First-principles data

With r2SCAN+rVV10, we obtain for the band of the symmetric Cu-Cl stretch of Cl bonded to two Cu (one mode per cell) at the reacting site after the step MoO2Cl2 → MoO2Cl* + Cl* on bare Cu(110) (1.1 nm² cell) (remark: not checked against measurements; the product may have lower forms) an integrated IR absorption intensity per cell, polarised along the surface normal of 1.9 km/mol. With r²SCAN, we obtain for W substituting for Ni at the Σ5 (210)[001] symmetric tilt grain boundary in CsCl-type NiAl (one solute atom per 0.73 nm²) (remark: not checked against measurements) a ΔE_seg for the lowest-energy segregation site, bulk NiAl substitutional reference (negative = attractive) of -0.36 eV. With r2SCAN+rVV10, we obtain for a 6-layer stack of WS2 in AbA BcB CaC BcB CaC AbA stacking (sites lettered from the bottom, anions in capitals) (remark: not checked against measurements) a layer-projected weight of the valence band maximum (VBM) on layer 6 from the bottom of 7 %, a CB edge position (0.53 of the way from the zone centre to K) vs. top vacuum level of -4.158 eV, a layer 1 character of the conduction-band minimum (bottom layer = 1) of 14 %, a layer 2 character of the conduction-band minimum (bottom layer = 1) of 25 %, a layer 3 character of the conduction-band minimum (bottom layer = 1) of 23 % and a layer 4 character of the conduction-band minimum (bottom layer = 1) of 25 %. Calculations on a Ga atom (bonded to 4 O; 3.22 Å from the defect) at an O vacancy (charge 0; the missing O was bonded to 1 In and 2 Ga; nearest metals Ga at 1.5 Å, In at 1.8 Å, Ga at 2.3 Å, Ga at 3.2 Å and Ga at 3.4 Å) in amorphous In-Ga oxide (In:Ga = 1:5) with LAK on r2SCAN geometries (remark: such values missed their lab check; a learned potential made the glass) yield a C_Q (e²qQ/h) of ⁷¹Ga of -6.7 MHz.